Ti6SnBi2 (P-62m), on the lattice of Zr6SnBi2 by DFT (r2SCAN) => electronic density of states near the Fermi level (within about 0.2 eV) 1.039 states/eV per atom, modulus of rigidity (Hill average) 13.00 GPa, Young's modulus (Voigt–Reuss–Hill average) 34.71 GPa, C11 51.39 GPa, C12 37.80 GPa, C13 18.13 GPa
YScC<sub>3</sub>N<sub>6</sub> (#8) by vdW-DF-C09 => calculated direct band gap 2.179 eV